compound  system  functional  remark  result
isolated slab with 6 metal-atom layers built from bulk ferroelectric Pca21 ZrO<sub>2</sub> in the (010) orientation  polar axis c, 2×1 cell, bare, 2 La for Zr and 1 O vacancy per 54 Å² cell, dopants in the middle layers  r²SCAN on r²SCAN+rVV10 geometries  not checked against measurements; the doped film is only metastable  energy to incorporate lanthanum from hexagonal La<sub>2</sub>O<sub>3</sub> while expelling monoclinic ZrO<sub>2</sub> 0.008 eV per La; magnitude of the change in the vacuum-level step ΔE<sub>vac</sub> due to doping 0.64 eV
isolated slab with 6 metal-atom layers built from bulk ferroelectric Pca21 Hf<sub>0.5</sub>Zr<sub>0.5</sub>O<sub>2</sub> in the (001) orientation  polar axis c, Hf and Zr in alternate planes, 1×2 cell, with 2 × (OH⁻ added on the positive face and H⁺ added on the negative face), doped with 1 La for Hf and 1 F for O per 53 Å² cell, dopants in the middle layers  PBEsol on r²SCAN+rVV10 geometries  not checked against measurements; includes a lasting rearrangement of the host; includes a rearrangement of a face  La dopant solution energy vs. hexagonal La<sub>2</sub>O<sub>3</sub> and HF taken in and monoclinic HfO<sub>2</sub> and H<sub>2</sub>O expelled -0.800 eV per La